1. amorphous HfO2 with 10.0 oxygen atoms per nm² of its clean surface exchanged for fluorine at 2 F per O, cell area 1.20 nm²: r2SCAN+rVV10 (remark: a rebuilt layer, which a real surface needn't reach; from a provisional projection; one patch of a glass that a learned potential made; the slab may be too thin) mean ICOHP per F-Hf bond, added F with 2 Hf neighbors -4.08 eV, mean F-Hf bond order (ICOBI) for added F bonded to 2 Hf 0.42